DFT results

| formula | symmetry | case | functional | result |
|---|---|---|---|---|
| Ba6Ti6PO17 | P1, No. 1 | - | vdW-DF3-opt2 | calculated widest gap near the Fermi level 0.406 eV; calculated gap between filled and empty levels 0.000 eV |
| Ba2CaIn2Sb4 | C2/m, No. 12 | (010)-oriented surface, slab thickness = 10.2 Å | GGA-PBEsol | work function 3.70 eV |